| compound | symmetry | system | theory | remark | result | experimental value |
|---|---|---|---|---|---|---|
| Cs4ZnAs2 (11-20) | R-3m, #166 | 15.4 Å film | HSE06 | - | E_vac − E_VBM 2.62 eV | - |
| Y2Zr2O7 (0 1 0) | C2/m, #12 | 14.1 Å film | HSE12 | - | calculated minimum direct energy gap 5.681 eV | - |
| TaW3Mo4 | Immm, #71 | - | EAM (force field) | - | bulk modulus B 276 GPa | - |
| HfNb2Se6 | C2/m, #12 | - | SG4 | - | calculated energy gap 0.00 eV | - |
| SrAuZnSi2 | I-4m2, #119 | neutral vacancy on the Au sublattice, 25-atom cell | PBEsol | - | density of electronic states g(E) within roughly 0.4 eV on either side of the Fermi level 0.262 states/eV per atom | - |
| Fe2Co3 | I4/mmm, #139 | Cu substitutional on Co (8-fold site), 1 in 15 | PBEsol | - | density of electronic states g(E) within roughly 0.4 eV on either side of the Fermi level 0.830 states/eV per atom; spin polarisation near the Fermi level -57.33 %; total spin magnetic moment of the cell 50.1 μB; largest local magnetic moment (spin contribution) 2.699 μB | - |
| BaMgS2 (1 0 0) | Pmmn, #59 | 12.5 Å film | PBEsol | - | E_vac − E_VBM 4.80 eV | - |
| SrZn2As2 | - | (100) thin film, about 8 Å thick (on the ordered crystal's own axes) | HSE06 | doubtful: this k-mesh is coarse for a metal | E_vac − E_VBM 3.93 eV | - |
| RbLi2F3 (1 0 0) | I4/mmm, #139 | 7.7 Å film | PET-MAD-S 1.6 (machine-learned potential) | - | surface formation energy 0.51 J/m2 | - |
| Ag2HgSiS4 | Pmn21, #31 | - | HSE06 | - | calculated widest gap in the density of states around E_F 1.693 eV; calculated highest occupied to lowest unoccupied eigenvalue gap 1.693 eV | - |
| TiV2Cr | P4/mmm, #123 | - | PET-OMat-S (machine-learned potential) | doubtful: the cell is unstable against strain in DFT | VRH shear modulus G 25.28 GPa; Young's modulus (Voigt–Reuss–Hill average) 71.96 GPa; single-crystal elastic constant C11 262.6 GPa; single-crystal elastic constant C12 115.7 GPa; single-crystal elastic constant C13 110.3 GPa; single-crystal elastic constant C33 216.2 GPa | - |
| LaIr2Ga2 (1 0 0) | P4/nmm, #129 | 8.5 Å film | PET-OMAD-S (machine-learned potential) | - | surface formation energy 1.29 J/m2 | - |
| InAlSe2 (0 0 1) | C2/c, #15 | 12.3 Å film | TASK | - | E_vac − E_VBM 5.30 eV | - |
| In3GaSe4 | Cm, #8 | freestanding sheet, 1 layer | PET-OMAD-S+D3(BJ) (machine-learned potential) | - | cleavage energy E_cl 0.49 J/m2 | - |
| Ca4Bi2O | I4/mmm, #139 | N substitutional on O, 1 in 5 | PBEsol | - | substitution energy 4.08 eV | - |
| GaSb | P42/mnm, #136 | - | r²SCAN | doubtful | calculated density 5.213 g/cm³ | GaSb (zincblende, F-43m): density = 5.62 g/cm³ |